Task: estimate the r2SCAN meta-GGA result for neutral oxygen in an interstitial position (Oᵢ) in trigonal Si₃C (space group P3m1) (36-atom supercell, Si-rich conditions) (remark: doubtful: it includes the strain energy of another functional's geometry).
Answer: formation enthalpy -3.14 eV

Q: What does DFT (PBEsol) give for neutral oxygen in an interstitial position (Oᵢ) in monoclinic ordered W₀.₅Mo₀.₅Te₀.₅Se₁.₅ (space group Cm) (24-atom cell, chemical potentials of the pure elements) (remark: doubtful: it includes the strain energy of another functional's geometry)?
A: The formation enthalpy is 0.25 eV.

Task: estimate the DFT (PBE) result for a neutral arsenic-on-aluminum antisite (As_Al) in CuPt-ordered Al₀.₅Ga₀.₅As (28-atom cell, chemical potentials of the pure elements).
Answer: formation enthalpy 2.24 eV

Q: What does DFT (PBE) give for a neutral tantalum vacancy (Vac_Ta) (site 4 of 4) in trigonal Ta₂VN₃ (space group P3) (36-atom cell, chemical potentials of the pure elements)?
A: The formation enthalpy is 4.19 eV.

Q: What does DFT (PBEsol) give for a neutral titanium-on-silicon antisite (Ti_Si) (site 1 of 4) in orthorhombic ordered Hf₀.₅Ti₀.₅Si₂ (space group Amm2) (30-atom cell, chemical potentials of the pure elements)?
A: The formation enthalpy is -0.13 eV.

Q: What does DFT (PBEsol) give for a neutral Nb vacancy in KNbO3 (space group Amm2) (under -1% of biaxial strain in the (100) plane, 30-atom cell, from the pure elements)?
A: The formation enthalpy is 13.33 eV.

Q: What does r2SCAN meta-GGA give for a neutral zirconium vacancy (V_Zr) (4-fold site) in tetragonal ordered Hf₀.₂₅Zr₀.₅Ti₀.₂₅O₂ (space group I4̄) (24-atom cell, chemical potentials of the pure elements) (remark: doubtful: it includes the strain energy of another functional's geometry)?
A: The formation enthalpy is 14.96 eV.

Q: What does DFT (PBEsol) give for a neutral zinc vacancy (V_Zn) (site 1 of 6) in monoclinic Zn₆S₂Se₃Te (space group Pm) (24-atom cell, chemical potentials of the pure elements) (remark: doubtful)?
A: The formation enthalpy is 2.48 eV.